thermal ALD of RuAl on Al-terminated RuAl(100) from Ru(Me-amd)2(CO)2, then Al(CH3)3, doses: 10 Pa for 2 s then 100 Pa for 10 s, with 5 s purges, Me-amd: N,N'-dimethylacetamidinate; a mean-field microkinetic model on rev-vdW-DF2 (worse than guessing on published processes) (remark: this model missed its lab check; depends on steps whose barriers are unknown; growth from the precursor alone may be false; the precursor already loosens a ligand as it lands; the model has no sink for the precursor's carbon, so any that stays limits growth; no growth of RuAl, with solid AlN favoured; that may be false, as this functional puts deposition too far uphill; not yet steady); net number of Al atoms deposited per unit area per cycle at 300 °C 0.038 atoms/nm²; net number of Ru atoms deposited per unit area per cycle at 300 °C 0.00 atoms/nm²
thermal ALD of Al3Sc on Al/Sc-terminated Al3Sc(111) from Sc(Me-amd)3, then Al(N(CH3)2)3, then H2, doses: 10 Pa for 2 s then 100 Pa for 10 s then 100 Pa for 10 s, with 5 s purges, Me-amd: N,N'-dimethylacetamidinate; a mean-field microkinetic model on r2SCAN+rVV10//rev-vdW-DF2 (worse than guessing on published processes) (remark: this model missed its lab check; the precursor already loosens a ligand as it lands; the model has no sink for the precursor's carbon, so any that stays limits growth; saturation is unsure, as dense layers rebuild the surface; self-limited growth, off the film's composition, with solid ScN favoured; not yet steady); net number of Al atoms deposited per unit area per cycle at 300 °C 0.00 atoms/nm²; net number of Sc atoms deposited per unit area per cycle at 300 °C 0.78 atoms/nm²
thermal ALD of Al3Ti on Al-terminated Al3Ti(110) from Ti(N(CH3)2)2Cl2, then AlI3, then H2, doses: 10 Pa for 2 s then 100 Pa for 10 s then 100 Pa for 10 s, with 5 s purges; a mean-field microkinetic model on r2SCAN+rVV10//rev-vdW-DF2 (worse than guessing on published processes) (remark: this model missed its lab check; growth from the precursor alone may be false; the model has no sink for the precursor's carbon, so any that stays limits growth; saturation is unsure, as dense layers rebuild the surface; etching, with solid AlN favoured; that may be false, as this functional puts deposition too far uphill; the precursor alone deposits more if its residues can form a compound; not yet steady); net number of Al atoms deposited per unit area per cycle at 400 °C -0.60 atoms/nm²; net number of Ti atoms deposited per unit area per cycle at 400 °C -0.20 atoms/nm²
thermal ALD of RhAl on Al/Rh-terminated RhAl(110) using RhH(PF3)4, Al(CH3)3 and H2 in sequence, doses: 10 Pa for 2 s then 100 Pa for 10 s then 100 Pa for 10 s, with 5 s purges; a mean-field microkinetic model on rev-vdW-DF2 (worse than guessing on published processes) (remark: this model missed its lab check; growth from the precursor alone may be false; no growth of RhAl, with solid Rh2P favoured; that may be false, as this functional puts deposition too far uphill); net number of Al atoms deposited per unit area per cycle at 100 °C 0.00 atoms/nm²; net number of Rh atoms deposited per unit area per cycle at 100 °C 0.00 atoms/nm²
ABC-type thermal IrAl ALD on Al/Ir-terminated IrAl(110) (A = IrH(PF3)4, B = Al(N(CH3)2)3, C = H2), doses: 10 Pa for 2 s then 100 Pa for 10 s then 100 Pa for 10 s, with 5 s purges; a mean-field microkinetic model on rev-vdW-DF2 (worse than guessing on published processes) (remark: this model missed its lab check; growth from the precursor alone may be false; no growth of IrAl, with solid AlN favoured; that may be false, as this functional puts deposition too far uphill); net number of Al atoms deposited per unit area per cycle at 100 °C 0.00 atoms/nm²; net number of Ir atoms deposited per unit area per cycle at 100 °C 0.00 atoms/nm²
thermal ALD of CoAl on Al/Co-terminated CoAl(110) using CoCl2, AlCl3 and H2 in sequence, doses: 10 Pa for 2 s then 100 Pa for 10 s then 100 Pa for 10 s, with 5 s purges; a mean-field microkinetic model on r2SCAN+rVV10//rev-vdW-DF2 (worse than guessing on published processes) (remark: this model missed its lab check; growth from the precursor alone may be false; saturation is unsure, as dense layers rebuild the surface; the slab's lower magnetic state isn't used; self-limited growth, off the film's composition); net number of Al atoms deposited per unit area per cycle at 300 °C 0.00 atoms/nm²; net number of Co atoms deposited per unit area per cycle at 300 °C 1.0 atoms/nm²; net number of Al atoms deposited per unit area per cycle at 400 °C 0.00 atoms/nm²; net number of Co atoms deposited per unit area per cycle at 400 °C 1.5 atoms/nm²
thermal ALD of Al3Ta on Al-terminated Al3Ta(110) using TaCl5 and then Al(C2H5)3, doses: 10 Pa for 2 s then 100 Pa for 10 s, with 5 s purges; a mean-field microkinetic model on r2SCAN+rVV10//rev-vdW-DF2 (worse than guessing on published processes) (remark: this model missed its lab check; saturation is unsure, as dense layers rebuild the surface; no growth of Al3Ta, with solid TaC favoured; that may be false, as this functional puts deposition too far uphill; not yet steady); net number of Al atoms deposited per unit area per cycle at 100 °C -0.035 atoms/nm²; net number of Ta atoms deposited per unit area per cycle at 100 °C 0.020 atoms/nm²
thermal ALD of CuAl2 on Al-terminated θ-CuAl2(001) from [Cu(Me-amd)]2, then Al(CH3CH(CH2)CH3)3, doses: 10 Pa for 2 s then 100 Pa for 10 s, with 5 s purges, Me-amd: N,N'-dimethylacetamidinate; a mean-field microkinetic model on optB88-vdW//rev-vdW-DF2 (worse than guessing on published processes) (remark: this model missed its lab check; growth from the precursor alone may be false; the precursor already loosens a ligand as it lands; the model has no sink for the precursor's carbon, so any that stays limits growth; saturation is unsure, as dense layers rebuild the surface; no growth of CuAl2, with solid AlN favoured; that may be false, as this functional puts deposition too far uphill; the co-reactant alone keeps depositing its own metal; not yet steady); net number of Al atoms deposited per unit area per cycle at 100 °C 0.00 atoms/nm²; net number of Cu atoms deposited per unit area per cycle at 100 °C 0.0065 atoms/nm²
ABC-type thermal NiAl ALD on Al/Ni-terminated NiAl(110) (A = NiCl2, B = Al(N(CH3)2)3, C = H2), doses: 10 Pa for 2 s then 100 Pa for 10 s then 100 Pa for 10 s, with 5 s purges; a mean-field microkinetic model on rev-vdW-DF2 (worse than guessing on published processes) (remark: this model missed its lab check; growth from the precursor alone may be false; self-limited growth, off the film's composition, with solid C favoured; growth may be false, as a reactant would probably just condense); net number of Al atoms deposited per unit area per cycle at 100 °C 0.69 atoms/nm²; net number of Ni atoms deposited per unit area per cycle at 100 °C 4.1 atoms/nm²
thermal ALD of TiAl on Al-terminated γ-TiAl(110) from Ti(N(CH3)2)3Cp, then Al(C2H5)3, doses: 10 Pa for 2 s then 100 Pa for 10 s, with 5 s purges; a mean-field microkinetic model on RPBE//rev-vdW-DF2 (worse than guessing on published processes) (remark: this model missed its lab check; the model has no sink for the precursor's carbon, so any that stays limits growth; no growth of TiAl, with solid TiC favoured; that may be false, as this functional puts deposition too far uphill; not yet steady); net number of Al atoms deposited per unit area per cycle at 100 °C 0.00 atoms/nm²; net number of Ti atoms deposited per unit area per cycle at 100 °C 0.00 atoms/nm²; net number of Al atoms deposited per unit area per cycle at 300 °C 0.069 atoms/nm²; net number of Ti atoms deposited per unit area per cycle at 300 °C 0.00 atoms/nm²